First-principles data

Formula & Symmetry & Case & Theory & Remark & Result \\
\hline
surface of amorphous InGaZnO$_{4}$, initially clean, on which O atoms at an areal density of 7.7 nm⁻² have each been replaced with 2 Cl & - & 1.16 nm² surface cell & r²SCAN+rVV10 & a rebuilt layer, which a real surface needn't reach; one patch of a glass that a learned potential made & Q$_{Bader}$ (mean) of added Cl bound to 1 Ga -0.56 e; average Cl-Ga distance for added Cl with 1 bonded Ga neighbors 2.116 Å \\
monoclinic HfO$_{2}$ & P2$_{1}$/c, No. 14 & N–F complex (N$_{O}$–F$_{O}$), charge +1, spin 1/2, on the O site with 3 Hf at a mean 2.08 Å and the O site with 3 Hf at a mean 2.08 Å, about C1 symmetry, nucleus: O with 3 Hf at 2.03 to 2.15 Å, 2.72 Å from the atom with the most spin & PBEsol on HSE06 geometries & this charge is never the stable one & isotropic ¹⁷O hyperfine constant A$_{iso}$ -13.3 MHz; axial component of the ¹⁷O hyperfine tensor, (A∥ − A$_{iso}$)/2 -9.73 MHz; electric quadrupole interaction constant eQV_zz/h of O-17 0.93 MHz; site spin magnetisation (Voronoi-cell integration) 0.062 electrons \\
low quartz (SiO$_{2}$) & - & oxygen divacancy (V$_{O}$–V$_{O}$), charge-state-specific ground-state geometry & DFT-HSE06 & the supercell may bias an open shell's anisotropy; not checked against measurements & algebraically smallest eigenvalue of P$_{ij}$, the elastic dipole tensor, in the -1 charge state with E$_{F}$ at the valence-band edge (positive if the crystal expands) -6.0 eV; elastic dipole tensor, middle principal component, q = -1, E$_{F}$ at VBM, positive if the defect expands the lattice -2.0 eV; most positive principal value of the elastic dipole tensor for charge state -1, Fermi level pinned at the VBM (positive for an expansive defect) 0.1 eV \\
Sn at the (11-22)[1-100] symmetric tilt grain boundary in hcp Ru & - & substituting for Ru 1.2 Å from the boundary plane, one solute atom per 0.95 nm² & DFT-r2SCAN & this method missed its lab check & segregation energy ΔE$_{seg}$ from a bulk Ru substitutional site (negative if bound) -0.27 eV \\
Mo(cyclo[CCHCHCHCHCH])(CO)3 adsorbed on Mo(110) precovered with 11.4 O per nm² & - & 1.75 nm² cell & rev-vdW-DF2 & the layer has a lower arrangement that the search missed & Bader charge on the adsorbate (net) 0.07 e; Δφ on adsorption -0.60 eV; harmonic ν$_{max}$ of the adsorbate 3116 cm⁻¹ \\